crystal	space group	functional	result
Mn4Co2GeSi	P-4m2	r²SCAN	shortest Co–Si bond length 2.50 angstrom; shortest Mn–Co bond length 2.50 angstrom; NN Mn–Mn separation 2.51 angstrom; shortest Mn–Ge bond length 2.56 angstrom
monoclinic C9H15GdO12	Cc	r²SCAN+rVV10 shifted to the HSE06 gap	direct absorption onset at α = 1 μm⁻¹ 4.60 eV; computed absorption onset relative to the band gap 0.40 eV; direct absorption onset at α = 10 μm⁻¹ 4.73 eV; 589 nm absorption coefficient due to k-conserving transitions 0.00 per μm; limiting efficiency of a 0.5-micrometre-thick solar cell based on the direct absorption spectrum 0.0 %